{"compound": "the reaction CH2CHC(O)CHCHCHCH* → CH2CHC(O)CHCHCHC* + H* on Ni(111)", "method": "rev-vdW-DF2", "remark": "close to its periodic image, so may depend on the cell's size", "C-H bond length in the transition state (breaking bond) [Å]": 1.77, "magnitude of the TS imaginary frequency with the slab atoms held fixed [1/cm]": 707, "q_Bader(ads) at the TS [e]": -1.16, "zero-point energy correction to the forward activation energy [eV]": -0.14}
{"compound": "first transition state in the aqueous cleavage of the Si-N bond of Si(NH2)2(OH)-NHSiH3 (a cluster model of silicon nitride) by F⁻ with NH4⁺", "system": "3 further explicit waters, etchant at 1 mol/L, its parts already together, associative path; at this point: Si-F forms", "method": "B3LYP-D4/C-PCM", "Si-N bond distance (bond to the leaving group) [Å]": 1.720, "imag. freq. (abs. value) [1/cm]": 98, "length of the forming Si–F bond [Å]": 2.422, "angle θ between the incipient bond and the bond to the leaving group (LG) [degrees]": 78}